We ran LAK + Boltzmann transport with a constant mean free path on AsPtSr (space group P6<sub>3</sub>/mmc, no. 194) (r2SCAN structure) (remark: not checked against measurements) and found that its Δρ<sub>⊥</sub>/ρ<sub>0</sub> (orbital, averaged over three axes, Bλ = 100 T·nm) is 0.33 %, its Δρ<sub>⊥</sub>/ρ<sub>0</sub> (orbital, averaged over three axes, Bλ = 1000 T·nm) is 13 %, its longitudinal orbital magnetoresistance Δρ/ρ at Bℓ = 100 T nm, averaged over three axes is 0.11 % and its longitudinal orbital magnetoresistance Δρ/ρ at Bℓ = 1000 T nm, averaged over three axes is 2.3 %.
When an N atom (in C6H18N3Si; bonded to 2 C and Si) of reacted SiH(NMe2)3 (split into C6H18N3Si (on Co) and H (on Co)) on bare Co(0001) slab (coverage 1.19 per nm²) is calculated with r2SCAN+rVV10 (remark: other products may be lower), the min. N-C bond distance is 1.44 angstrom, the largest bonded N–C distance is 1.45 angstrom, the N–Si bond length is 1.74 angstrom and the vertical distance above the highest heavy atom of the adsorbate-free surface is 3.5 angstrom.
We ran LAK on r2SCAN geometries on an O atom (bonded to 2 In and 2 Zn at 1.94 to 2.31 Å) in amorphous In-Ga-Zn oxide (In:Ga:Zn = 2:1:2) (defect-free, quenched sample 1) (remark: such values missed their lab check; a learned potential made the glass) and found that its C_Q(¹⁷O) is -1.80 MHz.
When the etch reaction ZnO(s) + 2 HCl(g) + 2 NH3(g) → ZnCl2(NH3)2(g) + H2O(g) of ZnO(s) (space group P63mc) is calculated with r2SCAN+rVV10, the energy of the overall reaction per atom removed is -1.74 eV.
We ran r2SCAN-D4/SMD//B3LYP-D4 on OH⁻ attack on a Si(OSiH<sub>3</sub>)<sub>3</sub>-OSiH<sub>3</sub> cluster representing SiO<sub>2</sub> with Si–O bond rupture in aqueous medium (3 further explicit waters, etchant at 1 mol/L, associative path) (remark: this method missed its lab check) and found that its free energy of the pre-reaction complex with respect to the isolated reactants at 25 °C is 39.4 kJ mol⁻¹, its Gibbs free energy of the first transition state (Si-O bond formation) relative to the separated reactants at 25 °C is 52.7 kJ mol⁻¹, its free energy of the adduct intermediate relative to the isolated reactants at 25 °C is 5.1 kJ mol⁻¹, its G(TS2) − G(separated reactants) for the Si–O bond-breaking step at 25 °C is 29.1 kJ mol⁻¹ and its ΔG of the product complex vs. separated reactants (25 °C) is -13.1 kJ mol⁻¹.
When an In atom (bonded to 5 O; 3.47 Å from the defect) at interstitial H (charge -1; as H on metal; nearest metals Ga at 1.5 Å, Ga at 3.0 Å, In at 3.0 Å, Ga at 3.1 Å and Ga at 3.2 Å) in amorphous In-Ga-O with In:Ga = 3:1 is calculated with DFT-r2SCAN (remark: such values missed their lab check, which had only other elements; a learned potential made the glass; usually not the lowest form at this charge), the ¹¹⁵In nuclear quadrupole coupling constant (C_Q) is -78 MHz and the quadrupole asymmetry parameter η is 0.72.
When an O atom (bonded to 2 In and 1 Ga; 2.87 Å from the defect) at an O vacancy holding one H (charge +1; as H on metal; the missing O was bonded to 1 In, 1 Ga and 1 Zn; nearest metals Ga at 2.0 Å, In at 2.1 Å, Zn at 2.7 Å, In at 3.1 Å and Ga at 3.4 Å) in amorphous InGaZnO4 (cooled at 270 K/ps) is calculated with LAK on r2SCAN geometries (remark: such values missed their lab check; a learned potential made the glass), the C_Q(¹⁷O) is 4.97 MHz.
When the gas-phase reaction Zr(OMe)4(py) → Zr(OMe)4 + pyridine (py: pyridine) is calculated with PBE0-D3(BJ) (remark: not checked against measurements), the bond dissociation energy at 298 K (as an enthalpy) is 57.5 kJ mol⁻¹ and the reaction entropy ΔS<sub>r</sub> (298 K, 1 bar) is 162 J/(mol K).
We ran ωB97M-V//ωB97X-D3(BJ) on the gas-phase dissociative electron attachment e⁻ + In(NMe2)3 → In(NMe2)2⁻ + NMe2 (remark: not checked against measurements) and found that its thermodynamic threshold (T = 0 K) is 0.32 eV.
When an Au-for-C substitution (AuC) in 4H-silicon carbide (space group P6<sub>3</sub>mc, no. 186) (4H polytype, hexagonal (h) C site, charge +1, no free-carrier scattering, 1e20 defects/cm³, averaged over directions) is calculated with r2SCAN + T-matrix and Boltzmann transport (remark: this method missed its lab check on dopants that give free carriers; the defect's scattering is probably a little low), the lattice thermal conductivity at 300 K with defect scattering from force-constant changes only is 118 W/mK.
We ran r2SCAN+rVV10 + transition-state theory with a kT/h prefactor on a Si dangling bond (backed by two Si and one O) near the interface of HfO2/SiO2 on Si(001) (0.5 Å into the Si from interface 4, the lower (001) face of Si against SiO2, total charge 0, reaction: Si-H + H2S → Si-SH + H2) (remark: one path at one site in one model; not checked against measurements) and found that its log10 of the ZPE-corrected forward rate constant in s⁻¹ at 125 °C is -5.3 and its log10 of the ZPE-corrected forward rate constant in s⁻¹ at 400 °C is 2.4.
We ran r2SCAN+rVV10 on a RhAl(001)/BaTiO<sub>3</sub>(001)/RhAl(001) capacitor (P4mm film, Rh-terminated electrodes) under short-circuit boundary conditions (16 cation planes thick, ending in TiO2 below and BaO above, CsCl-type RhAl strained to fit the film, abrupt single-domain model, polarized toward the top interface, at the interface that the polarization points away from) (remark: not checked against measurements; the electrode is strained by up to 5.7%) and found that its N<sub>contacts</sub>/A for O(film)–Rh(electrode) is 12.7 per nm², its d<sub>min</sub>(O_film–Rh_electrode) is 2.08 angstrom, its average O–Rh contact length (O in the film, Rh in the electrode) is 2.08 angstrom, its N<sub>contacts</sub>/A for Ti(film)–Rh(electrode) is 25.4 per nm², its d<sub>min</sub>(Ti_film–Rh_electrode) is 2.95 angstrom and its average Ti–Rh contact length (Ti in the film, Rh in the electrode) is 2.95 angstrom.
When beryllium on the indium sublattice at the P-core 90° Shockley partial dislocation in indium phosphide (space group F-43m, no. 216) (Burgers vector 1/6⟨112⟩, line along ⟨110⟩, glide plane (111), core structure: glide set, with the double-period reconstruction, one defect per 16.7 Å of line) is calculated with HSE06 on r2SCAN geometries (remark: the same calculation in r2SCAN missed its lab check in Si; includes the potential of a charged line, which depends on the cell), the dislocation binding energy of the defect with charge -1, positive if attractive is 0.53 eV.
We ran RPBE//r2SCAN+rVV10 on the reaction Cl* + H* → HCl(g) (recombinative desorption) at neighbouring atoms of two dimers in one row (Ge-Cl and Ge-H) on otherwise H-covered Ge(001)-2×1, with one As atom as the first atom's partner in its dimer (no H on As, 2.56 nm² cell) (remark: r2SCAN+rVV10 missed its lab check on barriers; no saddle was found) and found that its reaction barrier is 1.57 eV.
We ran r2SCAN ΔSCF on r2SCAN+rVV10 geometries on a B atom (in BCl2; bonded to 2 Cl, and to O of the surface) of the adsorbed product of the step O-H* + BCl3 → O-BCl2* + HCl on OH-terminated α-cristobalite SiO<sub>2</sub>(101) bearing 4.9 single Si–OH groups per square nanometer (coverage 0.61 per nm²) (remark: not checked against measurements; the product may have lower forms) and found that its B 1s binding energy shift relative to B bonded to 3 Cl in gas-phase BCl<sub>3</sub> is -0.73 eV, its initial-state contribution to the B 1s core-level shift relative to B bonded to 3 Cl in gas-phase BCl<sub>3</sub> is -0.27 eV and its electronic relaxation part of the boron 1s XPS shift, referenced to B attached to 3 Cl in BCl<sub>3</sub> vapour is -0.46 eV.
We ran DFT-r2SCAN on O in an interstitial position (O<sub>i</sub>) in molybdenum (space group Im-3m, no. 229) (108-site supercell) (remark: not checked against measurements) and found that its site preference energy over off-center O in a vacant Mo site (any replaced atom returned to the bulk) is 0.35 eV.